DFT results

When tetragonal LaPd₂O₄ (I4₁/a) is calculated with DFT-r2SCAN (remark: the magnetic order is undecided), the magnetic moment per atom is 0.06 μB per atom.
We ran r2SCAN+rVV10 on monoclinic SrSb₂ (P2₁/m) and found that its magnetic moment per atom is 0.00 μB per atom.